Computed values

Crystal & Space group & Case & Method & Remark & net magnetic moment μ [μB/atom] & lab value \\
\hline
F$_{6}$MoSr & Fm-3m, no. 225 & - & LDA & - & 0.25 & - \\
CoNi$_{4}$ & I4/m, no. 87 & +1.5% shear deformation between [110] and [001] & HSE06 & - & 1.05 & - \\
AlB2-type chromium diboride & - & +2% (0001) biaxial strain & HSE06 & - & 0.79 & - \\
FeTe (ferrous telluride) & P6$_{3}$/mmc, no. 194 & - & r2SCAN+SOC & - & 1.40 & - \\
Fe$_{6}$Mn & C2/m, no. 12 & ε_[010] = +2%, uniaxial & PBEsol & not the ground state; doubtful & 0.46 & - \\
Ni$_{3}$V & P6$_{3}$/mmc, no. 194 & constrained to the VCu$_{3}$ lattice & PBEsol & - & 0.00 & - \\
Al$_{3}$CoNi$_{2}$ & P3m1, no. 156 & - & mBEEF & - & 0.30 & - \\
CdVF6 & Fm-3m & spins ferromagnetic & WC & - & 0.12 & - \\
Mn$_{2}$N (dimanganese nitride) & Pnnm, no. 58 & +2% (001) biaxial strain & AM05 & - & 1.46 & - \\
RuPtAgAl & F-43m & - & PBEsol & - & 0.18 & - \\
CoF$_{6}$GaRb & P-31m, no. 162 & - & r2SCAN & - & 0.36 & - \\
FeGaIr$_{2}$PdTi$_{2}$Zn & I2$_{1}$2$_{1}$2$_{1}$, no. 24 & ε_[100] = -2.4%, uniaxial & HSE06 & - & 0.22 & - \\
CoCrF$_{6}$ & R-3, no. 148 & - & r2SCAN & - & 0.12 & - \\
Al$_{9}$CoRuTa & R3, no. 146 & - & SOGGA & - & 0.13 & - \\
FeIn$_{5}$Mn$_{4}$ & P4/mmm, no. 123 & - & PBEsol & - & 1.34 & - \\
CrSbTi & Pnma, no. 62 & - & LDA & - & 0.00 & - \\
Co$_{3}$NiPt$_{2}$ & C2/m, no. 12 & - & PBEsol+SOC & - & 1.09 & - \\
Fe$_{2}$OY & Imma, no. 74 & ε_[010] = -1%, uniaxial & PBEsol & - & 0.15 & - \\
BiSbU & P4/nmm, no. 129 & +2.4% (100) biaxial strain & PBEsol & - & 0.65 & - \\
Pt$_{3}$Se$_{6}$Te$_{2}$V & P3m1, no. 156 & - & HSE06+D3(BJ) & - & 0.13 & - \\
Pt$_{3}$V & Pm-3m, no. 221 & +3% (001) biaxial strain & r2SCAN & - & 0.36 & unstrained Pt3V (Cu3Au type, Pm-3m): saturation moment per atom 0.0253 μB (atomically ordered) \\
AlCoCuNi & Pmmm, no. 47 & - & HSE06 & - & 0.39 & - \\
Al$_{2}$InRu$_{5}$ & Cmmm, no. 65 & - & MGGAC & - & 0.28 & - \\
Cu$_{4}$Ga$_{2}$ScTi & P4/mmm, no. 123 & - & LDA & - & 0.04 & - \\